First-principles data

| formula | symmetry | case | theory | remark | result | measured |
|---|---|---|---|---|---|---|
| Zn2MnTeO6 | C2/c | - | r2SCAN + SOC | - | orbital moments (spins along b, Mn) 0.001 μB; orbital moments (spins along [1 0 0.43], Mn) 0.002 μB | - |
| Zr3Co7Ni2 | R-3m | - | r2SCAN + SOC | - | magnetic anisotropy constant 0.39 MJ/m³; magnetic anisotropy energy 0.055 meV per magnetic atom; magnetic anisotropy field 1.5 T; magnetic hardness parameter 1.10; bound on the energy product 80 kJ/m³ | - |
| 1L-SnS/1L-BiTeI | - | - | r2SCAN+rVV10 with HSE06 band edges | unreliable, as it has next to no gap | electron barrier from the lower sheet into the upper 2.313 eV | - |
| IrNiPtTa | #119 | - | r2SCAN | - | field gradient Vzz (Ir) 4.53 ×10²¹ V/m²; field gradient's asymmetry (Ir) 0.00; quadrupole coupling size (Ir) 89.3 MHz; highest NQR line (Ir) 44.7 MHz | - |
| BiF7K3 | #8 | - | r2SCAN | - | theoretical least direct gap 0.63 eV; theoretical band gap with spin-orbit coupling 0.56 eV | - |
| CsPO2F2 (cesium difluorophosphate) | #62 | holes in the valence band | r2SCAN + SOC | The holes are so heavy that they may hop rather than move in bands, which the calculation assumes | highest power factor over relaxation time (300 K) 3.5 ×10¹⁰ W/(m K² s); highest power factor over relaxation time (600 K) 2.7 ×10¹⁰ W/(m K² s); highest power factor over relaxation time (900 K) 2.2 ×10¹⁰ W/(m K² s) | - |
| cubic Laves phase Ir2Tm | - | 193Ir nuclear gamma resonance (NGR) spectrum | r2SCAN | - | quadrupole splitting (Ir) -3.44 mm/s; field gradient Vzz (Ir) -22.3 ×10²¹ V/m²; field gradient's asymmetry (Ir) 0.00 | - |
| O5S2Sm2Ti2 | #139 | H at an interstitial site | r2SCAN with HSE06 band edges | further charges may be stable; 4f levels left out | transition level below conduction band (+1/-1) 0.05 eV | - |
| SrYAl3O7 | Cmm2 | - | r2SCAN | signs depend on the cell's orientation | electrons' part of the Pockels coefficient (r42) -0.13 pm/V | - |
| rhombohedral molybdenum disulfide | - | F dopant on a S site, site 3a: 0 0 0.42 | HSE06 | - | emission width at 300 K (electron capture at charge +1) 0.30 eV | - |
| CuPtTi | #63 | - | r2SCAN | - | field gradient Vzz (Pt) 3.72 ×10²¹ V/m²; field gradient's asymmetry (Pt) 0.41 | - |
| InLa2O6Sc | #14 | holes in the valence band | r2SCAN + SOC | - | highest power factor over relaxation time (with a coefficient of at least 100 microvolt per K, 300 K) 8.4 ×10¹⁰ W/(m K² s) | - |
| AuIr4La2Sn3 | #115 | 197Au nuclear gamma resonance (NGR) spectrum | r2SCAN | - | quadrupole splitting (Au) -0.25 mm/s; field gradient Vzz (Au) -2.32 ×10²¹ V/m²; field gradient's asymmetry (Au) 0.00 | - |
| amorphous Nb2O5 | - | O vacancy, mean over sites | HSE06 | this method missed its lab check; a learned potential made the glass; only 1 of 6 sites gave a value | vertical level above valence band (charge -1 to 0) 2.91 eV; vertical level below conduction band (charge -1 to 0) 1.39 eV | - |
| PtSe2 (platinum diselenide) | #166 | - | GW (G0W0 from HSE06) | - | theoretical band gap with spin-orbit coupling 0.53 eV | PtSe2 (1T, P-3m1): band gap = 0.62 eV (film, bilayer, scanning tunneling spectroscopy) |
| Ge6Rh7Yb4 | #229 | - | r2SCAN | - | mean Bader charge (Yb) 1.53 e; mean Bader charge (Rh) -0.71 e; mean Bader charge (Ge) -0.19 e | - |